Computed values

Within r²SCAN+rVV10, the (21-30) surface of hexagonal BiInO2 (space group P63/mmc) is found to have an electron work function of 3.82 eV.
GdBi3O6 (space group I-42m) was studied in r²SCAN+rVV10 (remark: the magnetic order is undecided), where its magnetization M equals 0.00 μB per atom.
Within r²SCAN, cubic Y3Sc5Ni8 (space group Pm-3m) is found to have a shear modulus G of 41.6 GPa and an elastic modulus of 110 GPa.
tetragonal BaBe5P4 (space group I-4m2) was studied in r²SCAN, where its mean atomic volume equals 15.6 Å³ per atom.